Relaxed structures from a DFT study of S on Si's site next to interstitial N in Si (Fd-3m)

They can include metastable forms, forms that only their symmetry keeps from distorting, and reference structures, such as a clean host or a free molecule. Many lattices were held, and may come from another functional. Learned potentials proposed many of the starting structures, and made any amorphous part.

A supercell with the defect (1 N, 1 S and 215 Si atoms, net moment 1 μB), relaxed in r2SCAN:
217
Lattice="16.3327 0 0 0 0 16.3327 0 -16.3327 0" pbc="T T T"
Si 0.68 -15.653 0.669
Si 6.118 -15.654 0.674
Si 11.567 -15.647 0.685
Si 3.399 -12.933 0.675
Si 8.843 -12.934 0.681
Si 14.292 -12.939 0.664
Si 0.679 -10.214 0.674
Si 6.12 -10.213 0.686
Si 11.561 -10.242 0.707
Si 3.399 -7.49 0.681
Si 8.828 -7.504 0.708
Si 14.288 -7.51 0.707
Si 0.685 -4.766 0.685
Si 6.091 -4.771 0.707
Si 11.556 -4.776 0.7
Si 3.394 -2.04 0.664
Si 8.822 -2.044 0.707
Si 14.284 -2.048 0.685
Si 4.766 -14.289 2.036
Si 10.209 -14.285 2.044
Si 15.657 -14.288 2.027
Si 2.044 -11.567 2.036
Si 7.486 -11.571 2.045
Si 12.936 -11.59 2.041
Si 4.762 -8.846 2.045
Si 2.048 -6.124 2.044
Si 4.743 -3.396 2.041
Si 15.655 -3.403 2.039
Si 2.044 -0.675 2.027
Si 12.929 -0.678 2.04
Si 10.203 -8.864 2.055
Si 15.659 -8.862 2.052
Si 7.469 -6.13 2.055
Si 12.927 -6.135 2.052
Si 10.197 -3.405 2.053
Si 7.471 -0.673 2.053
Si 3.405 -15.651 3.393
Si 8.846 -15.648 3.402
Si 14.295 -15.644 3.387
Si 0.682 -12.928 3.393
Si 6.126 -12.932 3.403
Si 11.567 -12.922 3.402
Si 3.401 -10.206 3.403
Si 8.842 -10.216 3.419
Si 14.294 -10.226 3.398
Si 0.684 -7.486 3.402
Si 6.117 -7.491 3.419
Si 11.565 -7.499 3.408
Si 3.41 -4.765 3.402
Si 8.834 -4.767 3.408
Si 14.293 -4.766 3.398
Si 0.688 -2.038 3.387
Si 6.106 -2.039 3.398
Si 11.566 -2.039 3.398
Si 2.051 -14.281 4.749
Si 12.941 -14.269 4.739
Si 2.063 -3.391 4.739
Si 12.932 -3.4 4.747
Si 15.665 -0.667 4.74
Si 7.493 -14.286 4.766
Si 4.769 -11.564 4.761
Si 10.212 -11.568 4.777
Si 15.661 -11.568 4.762
Si 12.934 -8.866 4.753
Si 2.046 -8.839 4.766
Si 7.487 -8.846 4.775
Si 4.765 -6.121 4.777
Si 10.203 -6.13 4.758
Si 15.661 -6.117 4.759
Si 7.466 -3.398 4.753
Si 4.765 -0.671 4.762
Si 10.215 -0.671 4.758
Si 0.692 -15.641 6.107
Si 6.132 -15.649 6.123
Si 11.587 -15.612 6.092
Si 3.407 -12.925 6.119
Si 8.853 -12.932 6.137
Si 14.29 -12.921 6.118
Si 0.684 -10.2 6.122
Si 6.126 -10.206 6.132
Si 11.572 -10.203 6.139
Si 3.4 -7.479 6.137
Si 8.849 -7.483 6.136
Si 14.299 -7.505 6.097
Si 6.129 -4.761 6.139
Si 11.569 -4.763 6.102
Si 0.721 -4.745 6.093
Si 3.412 -2.042 6.118
Si 8.827 -2.034 6.096
Si 14.301 -2.031 6.089
Si 12.933 -6.146 7.434
Si 10.187 -3.399 7.434
Si 15.7 -3.372 7.426
Si 12.959 -0.632 7.424
Si 4.78 -14.277 7.476
Si 10.22 -14.299 7.492
Si 15.682 -14.262 7.46
Si 2.056 -11.553 7.476
Si 7.497 -11.559 7.491
Si 12.934 -11.571 7.492
Si 4.773 -8.836 7.491
Si 10.22 -8.828 7.502
Si 15.652 -8.845 7.484
Si 2.033 -6.113 7.492
Si 7.504 -6.112 7.502
Si 4.762 -3.398 7.492
Si 2.071 -0.65 7.46
Si 7.487 -0.681 7.484
Si 14.37 -4.803 8.7
Si 11.53 -1.962 8.7
Si 3.425 -15.639 8.836
Si 14.311 -15.605 8.799
Si 0.694 -12.908 8.836
Si 6.137 -12.924 8.847
Si 3.409 -10.196 8.848
Si 14.29 -10.205 8.849
Si 0.728 -2.02 8.8
Si 6.128 -2.042 8.85
Si 8.854 -15.667 8.853
Si 11.589 -12.95 8.852
Si 8.859 -10.2 8.856
Si 0.665 -7.478 8.853
Si 6.132 -7.473 8.856
Si 11.586 -7.458 8.863
Si 3.383 -4.743 8.853
Si 8.875 -4.747 8.863
Si 13.173 -3.159 9.775
S 15.827 -0.507 10.088
Si 7.492 -14.295 10.205
Si 12.95 -14.318 10.224
Si 2.089 -14.244 10.179
Si 10.219 -11.576 10.209
Si 15.654 -11.565 10.207
Si 4.785 -11.547 10.203
Si 2.038 -8.841 10.205
Si 7.513 -8.819 10.218
Si 12.928 -8.846 10.212
Si 4.756 -6.113 10.209
Si 10.279 -6.053 10.248
Si 15.627 -6.113 10.208
Si 2.014 -3.382 10.225
Si 7.487 -3.404 10.212
Si 4.768 -0.678 10.207
Si 10.219 -0.706 10.208
N 12.669 -3.664 11.356
Si 6.129 -15.655 11.57
Si 11.567 -15.674 11.57
Si 0.753 -15.581 11.551
Si 3.427 -12.906 11.569
Si 8.848 -12.934 11.569
Si 14.291 -12.929 11.569
Si 0.678 -10.203 11.57
Si 6.143 -10.189 11.569
Si 11.567 -10.209 11.574
Si 3.399 -7.484 11.569
Si 14.265 -7.48 11.584
Si 8.883 -7.45 11.58
Si 0.659 -4.765 11.57
Si 6.124 -4.766 11.574
Si 8.853 -2.068 11.584
Si 3.404 -2.042 11.57
Si 13.882 -2.45 11.779
Si 11.514 -4.819 11.87
Si 4.763 -14.293 12.924
Si 10.209 -14.299 12.924
Si 15.638 -14.317 12.909
Si 2.04 -11.569 12.924
Si 7.482 -11.575 12.928
Si 12.929 -11.569 12.931
Si 4.758 -8.851 12.928
Si 10.2 -8.86 12.942
Si 15.647 -8.842 12.928
Si 2.033 -6.124 12.924
Si 7.472 -6.133 12.942
Si 4.764 -3.404 12.931
Si 2.017 -0.695 12.91
Si 7.491 -0.686 12.928
Si 15.628 -3.463 12.963
Si 12.869 -0.705 12.963
Si 12.904 -6.242 13.063
Si 10.091 -3.429 13.064
Si 3.384 -15.654 14.268
Si 8.846 -15.657 14.294
Si 14.283 -15.687 14.277
Si 0.679 -12.949 14.267
Si 6.12 -12.935 14.291
Si 11.569 -12.938 14.286
Si 3.398 -10.213 14.291
Si 8.836 -10.22 14.296
Si 14.289 -10.211 14.292
Si 0.676 -7.487 14.294
Si 6.112 -7.497 14.296
Si 3.394 -4.764 14.286
Si 14.28 -4.819 14.35
Si 11.514 -2.052 14.35
Si 0.645 -2.049 14.277
Si 6.122 -2.044 14.293
Si 11.538 -7.572 14.383
Si 8.761 -4.795 14.383
Si 2.039 -14.294 15.639
Si 7.483 -14.292 15.649
Si 12.933 -14.304 15.635
Si 15.657 -11.578 15.636
Si 2.04 -8.849 15.649
Si 2.028 -3.399 15.635
Si 4.755 -0.675 15.636
Si 4.762 -11.571 15.651
Si 10.207 -11.579 15.651
Si 7.479 -8.854 15.658
Si 12.931 -8.898 15.703
Si 15.658 -6.152 15.691
Si 4.754 -6.126 15.652
Si 10.187 -6.146 15.69
Si 7.434 -3.401 15.704
Si 12.916 -3.416 15.671
Si 10.18 -0.675 15.691
Si 15.644 -0.688 15.653

A supercell with the defect (1 N, 1 S and 63 Si atoms, net moment 1 μB), relaxed in r2SCAN:
65
Lattice="10.8884 0 0 0 0 10.8885 0 -10.8885 0" pbc="T T T"
N 1.805 -3.639 0.484
Si 0.671 -10.235 0.678
Si 6.217 -10.118 0.683
Si 3.374 -7.491 0.699
Si 8.907 -7.426 0.672
Si 6.097 -4.773 0.677
Si 8.843 -2.071 0.699
Si 3.016 -2.428 0.879
Si 0.644 -4.801 0.967
Si 4.755 -8.865 2.025
Si 10.2 -8.86 2.027
Si 7.472 -6.133 2.026
Si 7.47 -0.69 2.025
Si 4.74 -3.458 2.065
Si 1.986 -0.705 2.065
Si 2.014 -6.234 2.16
Si 10.099 -3.431 2.16
Si 3.395 -10.245 3.377
Si 8.829 -10.215 3.388
Si 6.117 -7.503 3.388
Si 3.394 -4.815 3.449
Si 0.629 -2.05 3.45
Si 6.087 -2.048 3.377
Si 0.645 -7.568 3.462
Si 8.764 -4.799 3.462
Si 2.056 -8.889 4.753
Si 7.488 -8.845 4.753
Si 4.792 -6.134 4.784
Si 10.182 -6.15 4.776
Si 2.03 -3.414 4.767
Si 7.443 -3.388 4.754
Si 4.76 -0.684 4.753
Si 10.198 -0.652 4.784
Si 0.697 -10.185 6.131
Si 6.126 -10.207 6.112
Si 3.41 -7.521 6.098
Si 0.663 -4.782 6.113
Si 6.147 -4.746 6.132
Si 3.397 -2.047 6.112
Si 8.813 -2.035 6.098
Si 8.834 -7.498 6.155
Si 2.046 -6.161 7.43
Si 10.172 -3.399 7.43
Si 4.789 -8.832 7.472
Si 10.233 -8.834 7.507
Si 7.498 -6.1 7.507
Si 4.799 -3.379 7.456
Si 7.502 -0.655 7.472
Si 2.063 -0.645 7.454
Si 3.461 -4.819 8.709
Si 0.624 -1.982 8.708
Si 3.418 -10.174 8.814
Si 6.159 -2.024 8.816
Si 8.866 -10.208 8.854
Si 0.714 -7.476 8.867
Si 6.124 -7.467 8.854
Si 8.856 -4.731 8.867
Si 2.281 -3.162 9.777
S 4.957 -0.489 10.102
Si 2.054 -8.877 10.222
Si 7.553 -8.779 10.19
Si 4.732 -6.124 10.208
Si 10.306 -6.026 10.225
Si 7.456 -3.391 10.223
Si 10.209 -0.711 10.208

A supercell with the defect (1 N, 1 S and 215 Si atoms, net moment 1 μB), relaxed in PBEsol:
217
Lattice="16.3327 0 0 0 0 16.3327 0 -16.3327 0" pbc="T T T"
Si 0.681 -15.651 0.669
Si 6.119 -15.654 0.673
Si 11.568 -15.647 0.684
Si 3.399 -12.933 0.675
Si 8.843 -12.934 0.681
Si 14.293 -12.939 0.662
Si 0.678 -10.214 0.673
Si 6.12 -10.213 0.687
Si 11.56 -10.243 0.709
Si 3.398 -7.49 0.681
Si 8.829 -7.504 0.709
Si 14.288 -7.511 0.708
Si 0.685 -4.765 0.684
Si 6.089 -4.772 0.709
Si 11.557 -4.775 0.699
Si 3.394 -2.04 0.662
Si 8.822 -2.044 0.708
Si 14.283 -2.049 0.684
Si 4.767 -14.289 2.035
Si 10.209 -14.285 2.044
Si 15.658 -14.287 2.026
Si 2.044 -11.566 2.035
Si 7.487 -11.57 2.044
Si 12.937 -11.592 2.039
Si 4.762 -8.846 2.045
Si 2.047 -6.123 2.044
Si 4.741 -3.395 2.04
Si 15.655 -3.403 2.039
Si 2.046 -0.675 2.026
Si 12.929 -0.677 2.039
Si 10.203 -8.864 2.056
Si 15.66 -8.863 2.055
Si 7.468 -6.13 2.056
Si 12.927 -6.135 2.052
Si 10.197 -3.405 2.053
Si 7.47 -0.673 2.055
Si 3.405 -15.651 3.393
Si 8.849 -15.649 3.403
Si 14.296 -15.645 3.386
Si 0.682 -12.928 3.393
Si 6.127 -12.932 3.403
Si 11.567 -12.922 3.402
Si 3.4 -10.206 3.403
Si 8.842 -10.216 3.419
Si 14.294 -10.231 3.398
Si 0.684 -7.483 3.404
Si 6.116 -7.491 3.419
Si 11.566 -7.5 3.408
Si 3.411 -4.766 3.402
Si 8.833 -4.767 3.408
Si 14.293 -4.766 3.397
Si 0.688 -2.037 3.386
Si 6.102 -2.039 3.399
Si 11.566 -2.039 3.397
Si 2.052 -14.28 4.747
Si 12.943 -14.269 4.736
Si 2.064 -3.39 4.736
Si 12.932 -3.401 4.746
Si 15.665 -0.667 4.741
Si 7.495 -14.286 4.765
Si 4.769 -11.564 4.76
Si 10.212 -11.568 4.778
Si 15.662 -11.571 4.766
Si 12.935 -8.87 4.75
Si 2.047 -8.838 4.765
Si 7.486 -8.847 4.775
Si 4.765 -6.12 4.778
Si 10.202 -6.13 4.757
Si 15.661 -6.112 4.762
Si 7.463 -3.398 4.75
Si 4.761 -0.67 4.766
Si 10.22 -0.671 4.762
Si 0.692 -15.64 6.105
Si 6.134 -15.648 6.122
Si 11.592 -15.609 6.095
Si 3.407 -12.926 6.119
Si 8.853 -12.933 6.139
Si 14.289 -12.926 6.123
Si 0.684 -10.199 6.122
Si 6.125 -10.207 6.132
Si 11.572 -10.203 6.14
Si 3.399 -7.479 6.139
Si 8.849 -7.484 6.136
Si 14.299 -7.508 6.093
Si 6.129 -4.76 6.14
Si 11.569 -4.764 6.1
Si 0.723 -4.74 6.095
Si 3.407 -2.043 6.123
Si 8.825 -2.033 6.093
Si 14.3 -2.032 6.089
Si 12.93 -6.152 7.429
Si 10.181 -3.403 7.429
Si 15.698 -3.369 7.429
Si 12.962 -0.634 7.428
Si 4.782 -14.275 7.474
Si 10.22 -14.301 7.493
Si 15.687 -14.266 7.465
Si 2.058 -11.551 7.474
Si 7.497 -11.559 7.491
Si 12.934 -11.572 7.492
Si 4.773 -8.836 7.492
Si 10.22 -8.829 7.502
Si 15.652 -8.845 7.484
Si 2.031 -6.112 7.494
Si 7.504 -6.113 7.503
Si 4.761 -3.398 7.492
Si 7.488 -0.681 7.484
Si 2.067 -0.645 7.465
Si 14.372 -4.815 8.693
Si 11.517 -1.96 8.694
Si 3.429 -15.637 8.836
Si 14.322 -15.617 8.812
Si 0.695 -12.904 8.836
Si 6.138 -12.923 8.848
Si 3.409 -10.195 8.848
Si 14.29 -10.205 8.849
Si 0.716 -2.008 8.813
Si 6.128 -2.043 8.849
Si 8.855 -15.669 8.855
Si 11.593 -12.954 8.852
Si 8.86 -10.201 8.856
Si 0.664 -7.478 8.855
Si 6.131 -7.472 8.856
Si 11.585 -7.459 8.862
Si 3.378 -4.74 8.852
Si 8.874 -4.748 8.862
Si 13.176 -3.156 9.754
S 15.799 -0.534 10.125
Si 7.492 -14.295 10.204
Si 12.953 -14.321 10.228
Si 2.092 -14.241 10.173
Si 10.222 -11.579 10.209
Si 15.654 -11.564 10.207
Si 4.786 -11.547 10.204
Si 2.037 -8.84 10.205
Si 7.515 -8.817 10.219
Si 12.928 -8.846 10.211
Si 4.754 -6.11 10.209
Si 15.627 -6.114 10.211
Si 10.284 -6.049 10.245
Si 2.011 -3.379 10.228
Si 7.486 -3.405 10.211
Si 4.769 -0.679 10.207
Si 10.218 -0.706 10.211
N 12.676 -3.657 11.352
Si 0.751 -15.583 11.541
Si 6.13 -15.655 11.57
Si 11.565 -15.672 11.571
Si 3.427 -12.906 11.571
Si 8.847 -12.934 11.569
Si 14.29 -12.926 11.571
Si 0.678 -10.202 11.57
Si 6.145 -10.188 11.569
Si 11.567 -10.208 11.573
Si 3.399 -7.485 11.569
Si 14.264 -7.48 11.584
Si 8.887 -7.445 11.578
Si 0.661 -4.767 11.571
Si 6.125 -4.766 11.573
Si 8.852 -2.068 11.584
Si 3.407 -2.043 11.571
Si 13.895 -2.438 11.772
Si 11.514 -4.818 11.869
Si 4.764 -14.293 12.923
Si 10.208 -14.298 12.925
Si 15.636 -14.318 12.907
Si 2.039 -11.568 12.923
Si 7.481 -11.575 12.927
Si 12.928 -11.567 12.931
Si 4.758 -8.852 12.927
Si 10.199 -8.86 12.941
Si 15.647 -8.84 12.927
Si 2.035 -6.125 12.925
Si 7.473 -6.134 12.941
Si 4.766 -3.405 12.932
Si 2.015 -0.697 12.908
Si 7.492 -0.685 12.927
Si 15.632 -3.462 12.963
Si 12.871 -0.7 12.963
Si 12.904 -6.244 13.063
Si 10.088 -3.428 13.063
Si 3.381 -15.653 14.264
Si 8.847 -15.657 14.294
Si 14.284 -15.687 14.278
Si 0.68 -12.952 14.264
Si 6.12 -12.935 14.291
Si 11.569 -12.938 14.285
Si 3.398 -10.213 14.291
Si 8.835 -10.22 14.295
Si 14.289 -10.209 14.292
Si 0.675 -7.486 14.294
Si 6.113 -7.497 14.295
Si 3.395 -4.764 14.285
Si 14.279 -4.816 14.346
Si 11.516 -2.053 14.346
Si 0.646 -2.049 14.279
Si 6.123 -2.044 14.292
Si 11.536 -7.575 14.386
Si 8.758 -4.796 14.386
Si 2.039 -14.293 15.638
Si 7.484 -14.293 15.649
Si 12.933 -14.303 15.634
Si 15.658 -11.578 15.632
Si 2.04 -8.849 15.649
Si 2.029 -3.399 15.634
Si 4.755 -0.675 15.633
Si 4.762 -11.57 15.651
Si 10.207 -11.578 15.651
Si 7.479 -8.853 15.657
Si 12.932 -8.9 15.706
Si 15.657 -6.151 15.69
Si 4.754 -6.126 15.651
Si 10.188 -6.145 15.689
Si 7.432 -3.4 15.706
Si 12.917 -3.415 15.668
Si 10.181 -0.675 15.69
Si 15.646 -0.687 15.656

A supercell with the defect (1 N, 1 S and 215 Si atoms, net moment 1 μB), relaxed in RPBE:
217
Lattice="16.3327 0 0 0 0 16.3327 0 -16.3327 0" pbc="T T T"
Si 0.681 -15.652 0.669
Si 6.119 -15.654 0.673
Si 11.567 -15.646 0.684
Si 3.399 -12.934 0.675
Si 8.842 -12.934 0.681
Si 14.293 -12.938 0.663
Si 0.679 -10.214 0.674
Si 6.12 -10.213 0.687
Si 11.56 -10.243 0.709
Si 3.398 -7.49 0.681
Si 8.828 -7.504 0.709
Si 14.289 -7.51 0.707
Si 0.686 -4.765 0.685
Si 6.089 -4.772 0.709
Si 11.557 -4.775 0.699
Si 3.395 -2.04 0.663
Si 8.822 -2.044 0.707
Si 14.283 -2.049 0.684
Si 4.766 -14.289 2.035
Si 10.209 -14.285 2.044
Si 15.658 -14.287 2.027
Si 2.044 -11.567 2.036
Si 7.487 -11.571 2.045
Si 12.937 -11.591 2.04
Si 4.762 -8.846 2.045
Si 2.048 -6.124 2.044
Si 4.742 -3.395 2.041
Si 15.655 -3.403 2.039
Si 2.045 -0.675 2.027
Si 12.929 -0.677 2.039
Si 10.203 -8.864 2.056
Si 15.66 -8.862 2.054
Si 7.468 -6.13 2.056
Si 12.927 -6.135 2.052
Si 10.197 -3.405 2.052
Si 7.47 -0.672 2.053
Si 3.405 -15.651 3.393
Si 8.847 -15.648 3.402
Si 14.295 -15.645 3.386
Si 0.682 -12.928 3.393
Si 6.127 -12.932 3.403
Si 11.566 -12.922 3.402
Si 3.401 -10.206 3.403
Si 8.842 -10.216 3.419
Si 14.294 -10.228 3.398
Si 0.684 -7.485 3.403
Si 6.116 -7.491 3.419
Si 11.565 -7.499 3.408
Si 3.411 -4.766 3.402
Si 8.833 -4.767 3.408
Si 14.294 -4.767 3.397
Si 0.688 -2.037 3.386
Si 6.104 -2.039 3.398
Si 11.566 -2.039 3.398
Si 2.052 -14.281 4.748
Si 12.942 -14.268 4.736
Si 2.064 -3.39 4.736
Si 12.932 -3.4 4.746
Si 15.665 -0.667 4.74
Si 7.494 -14.286 4.766
Si 4.769 -11.564 4.761
Si 10.212 -11.568 4.778
Si 15.661 -11.57 4.765
Si 12.934 -8.868 4.752
Si 2.047 -8.839 4.766
Si 7.486 -8.846 4.775
Si 4.765 -6.121 4.778
Si 10.202 -6.13 4.758
Si 15.661 -6.115 4.76
Si 7.464 -3.398 4.752
Si 4.763 -0.671 4.764
Si 10.217 -0.671 4.76
Si 0.692 -15.641 6.105
Si 6.133 -15.649 6.123
Si 11.588 -15.609 6.092
Si 3.407 -12.925 6.119
Si 8.853 -12.933 6.138
Si 14.29 -12.924 6.121
Si 0.684 -10.2 6.123
Si 6.125 -10.207 6.132
Si 11.572 -10.203 6.139
Si 3.4 -7.479 6.138
Si 8.849 -7.483 6.136
Si 14.299 -7.506 6.095
Si 6.129 -4.76 6.139
Si 11.569 -4.763 6.101
Si 0.723 -4.743 6.092
Si 3.409 -2.043 6.121
Si 8.826 -2.033 6.095
Si 14.301 -2.031 6.089
Si 12.931 -6.149 7.431
Si 10.183 -3.402 7.431
Si 15.701 -3.372 7.425
Si 12.96 -0.631 7.424
Si 4.781 -14.276 7.475
Si 10.22 -14.3 7.493
Si 15.685 -14.265 7.463
Si 2.057 -11.552 7.475
Si 7.497 -11.559 7.492
Si 12.934 -11.571 7.492
Si 4.773 -8.836 7.492
Si 10.22 -8.829 7.502
Si 15.652 -8.845 7.485
Si 2.032 -6.113 7.493
Si 7.504 -6.112 7.503
Si 4.761 -3.398 7.492
Si 7.487 -0.681 7.485
Si 2.068 -0.647 7.463
Si 14.374 -4.811 8.694
Si 11.522 -1.959 8.694
Si 3.427 -15.638 8.836
Si 14.314 -15.611 8.805
Si 0.695 -12.905 8.836
Si 6.137 -12.924 8.848
Si 3.409 -10.196 8.848
Si 14.29 -10.205 8.849
Si 0.722 -2.017 8.806
Si 6.128 -2.043 8.849
Si 8.855 -15.668 8.854
Si 11.591 -12.952 8.852
Si 8.859 -10.2 8.856
Si 0.665 -7.478 8.855
Si 6.132 -7.473 8.856
Si 11.584 -7.458 8.863
Si 3.381 -4.742 8.852
Si 8.874 -4.748 8.863
Si 13.181 -3.151 9.756
S 15.806 -0.527 10.116
Si 7.492 -14.295 10.205
Si 12.951 -14.319 10.225
Si 2.09 -14.243 10.176
Si 10.22 -11.577 10.209
Si 15.654 -11.565 10.207
Si 4.785 -11.547 10.204
Si 2.037 -8.841 10.205
Si 7.513 -8.819 10.218
Si 12.928 -8.846 10.211
Si 4.755 -6.112 10.209
Si 10.278 -6.054 10.247
Si 15.627 -6.114 10.21
Si 2.014 -3.382 10.226
Si 7.486 -3.405 10.212
Si 4.768 -0.679 10.207
Si 10.218 -0.706 10.209
N 12.672 -3.661 11.352
Si 6.13 -15.655 11.57
Si 11.566 -15.672 11.57
Si 0.753 -15.581 11.55
Si 3.427 -12.906 11.571
Si 8.848 -12.933 11.569
Si 14.29 -12.928 11.57
Si 0.678 -10.203 11.57
Si 6.144 -10.189 11.569
Si 11.567 -10.209 11.573
Si 3.399 -7.485 11.569
Si 14.265 -7.48 11.584
Si 8.883 -7.449 11.578
Si 0.66 -4.766 11.57
Si 6.124 -4.766 11.574
Si 8.852 -2.068 11.584
Si 3.405 -2.042 11.571
Si 13.897 -2.436 11.77
Si 11.509 -4.824 11.872
Si 4.764 -14.293 12.924
Si 10.208 -14.299 12.924
Si 15.637 -14.316 12.91
Si 2.039 -11.569 12.924
Si 7.481 -11.575 12.927
Si 12.928 -11.568 12.932
Si 4.758 -8.852 12.928
Si 10.199 -8.86 12.941
Si 15.647 -8.841 12.927
Si 2.034 -6.124 12.925
Si 7.472 -6.134 12.941
Si 4.764 -3.405 12.932
Si 2.017 -0.695 12.911
Si 7.492 -0.685 12.927
Si 15.633 -3.46 12.963
Si 12.872 -0.7 12.963
Si 12.905 -6.245 13.065
Si 10.087 -3.428 13.065
Si 3.383 -15.654 14.266
Si 8.846 -15.657 14.293
Si 14.284 -15.685 14.279
Si 0.679 -12.95 14.266
Si 6.119 -12.935 14.29
Si 11.569 -12.938 14.285
Si 3.398 -10.213 14.291
Si 8.835 -10.22 14.295
Si 14.289 -10.21 14.292
Si 0.676 -7.486 14.294
Si 6.112 -7.497 14.296
Si 3.394 -4.764 14.286
Si 14.281 -4.816 14.346
Si 11.516 -2.052 14.346
Si 0.647 -2.049 14.279
Si 6.122 -2.043 14.292
Si 11.536 -7.575 14.386
Si 8.758 -4.796 14.386
Si 2.039 -14.293 15.638
Si 7.483 -14.292 15.649
Si 12.933 -14.303 15.635
Si 15.658 -11.578 15.635
Si 2.04 -8.849 15.649
Si 2.029 -3.399 15.636
Si 4.756 -0.674 15.635
Si 4.762 -11.571 15.651
Si 10.207 -11.579 15.651
Si 7.479 -8.854 15.657
Si 12.933 -8.9 15.705
Si 15.658 -6.151 15.69
Si 4.754 -6.126 15.651
Si 10.187 -6.145 15.69
Si 7.432 -3.4 15.705
Si 12.917 -3.416 15.669
Si 10.181 -0.675 15.69
Si 15.645 -0.687 15.655
